monolayer of PtSe$_2$ atop a polar Al$_2$Se$_3$ monolayer isostructural with α-In$_2$Se$_3$, 1×1 on 1×1 cells, the polar layer strained to fit, the polar layer's dipole away from PtSe2, which lies on its sixfold side / optB86b-vdW (remark: not checked against measurements) / electrostatic potential step (vacuum above minus below) -1.958 V
InAlP2 (P-4m2) with Cd on 3.12% of the In sites (3.4×10²⁰ cm⁻³), ordered alloy, periodic array of neutral dopants, at the undoped r2SCAN lattice, no spin-orbit coupling / LAK on r2SCAN geometries (remark: the same calculation in HSE06 missed its lab check; the mass is rough, as the band is strongly mixed) / optical effective mass of the holes 0.682 m_e / unscreened plasma energy 0.830 eV
otherwise bare Si(001)-(2×1), reaction I* + H* → HI(g) (recombinative desorption) at facing atoms of two dimer rows (Si-I and Ge-H), 2.36 nm² cell / r2SCAN+rVV10 (remark: not checked against measurements; a state with two lone dangling bonds may have a lower, spin-polarized form) / reaction energy (to the separated products) 2.40 eV
low-cristobalite SiO$_2$(101) (single-silanol coverage: 4.9 nm⁻²), band of the rock of CH3 bonded to C (mixed with the wag of CH2 bonded to C and Zn; C-C stretch of CH3 bonded to C; the lower in wavenumber of 2 such; one mode per cell) at the reacting site after the step O-SiMe3* + ZnEt2 → O-ZnEt* + SiMe3Et (earlier: SiMe3(NMe2) binds at O-H and loses NMe2 as HNMe2), 1.6 nm² cell / DFT-PBEsol (remark: such values missed their lab check in r2SCAN+rVV10; the product may have lower forms) / harmonic wavenumber 941 cm-1
the reaction Zr(CH3O)(MeCp)2(CH3)* + H* → Zr(CH3O)(MeCp)(CH3)* + MeCpH* on Al-terminated D023-ZrAl3(110), MeCpH: 1-methylcyclopentadiene / rev-vdW-DF2 (remark: this method puts whole depositions too far uphill) / reaction energy (each species adsorbed separately) -0.41 eV
amorphous Ga2O3, Ga atom (neighbours O at 1.78, 1.80, 1.87 and 1.90 Å; nearest metal Ga at 2.99 Å; 2.41 Å from the defect) at interstitial H (charge +1; as a hydroxyl; nearest metals Ga at 2.4 Å, Ga at 2.4 Å, Ga at 2.8 Å, Ga at 3.0 Å and Ga at 3.3 Å) / HSE06 on r2SCAN geometries (remark: such values missed their lab check; a learned potential made the glass) / quadrupole coupling C_Q of ⁷¹Ga 25.4 MHz / field-gradient asymmetry η 0.64
ZrO$_2$($\bar{1}$11) (monoclinic), hydroxylated, 4.5 bridging OH·nm⁻², ordered monolayer of the aminosilane C14H16F17NSi (O-H* + R-SiMe2(NMe2) → O-SiMe2R* + HNMe2, R = 1H,1H,2H,2H-perfluorodecyl), 2.25 molecules per nm², 1 per cell / optB88-vdW on rev-vdW-DF2 geometries (remark: not checked against measurements) / reaction energy per molecule (from the uncoated surface and the gas, negative if favourable) -2.00 eV
single Ni atom adsorbed at a close-packed step of Al(100) / DFT-PBEsol (remark: the adatom is metastable, as it's lower once it enters or rearranges the surface) / energy at the step's foot relative to the terrace -0.095 eV